Simulation summary

Task: estimate the HSE06 on r²SCAN geometries result for a Zn atom (neighbours O at 1.89, 1.93, 2.03 and 2.04 Å; nearest metal In at 2.90 Å; 4.15 Å from the defect) at interstitial H (charge 0; as H on metal; nearest metals In at 2.3 Å, In at 2.5 Å, In at 2.6 Å, Ga at 2.7 Å and In at 2.8 Å) in amorphous InGaZnO4 of low density (4.75 g/cm³) (remark: a learned potential made the glass; the structure isn't a minimum in HSE06; this form is never the stable one in HSE06).
Answer: net s spin on the atom (in its PAW sphere) 0.004 electrons, net p spin on the atom (in its PAW sphere) 0.006 electrons and net d spin on the atom (in its PAW sphere) 0.002 electrons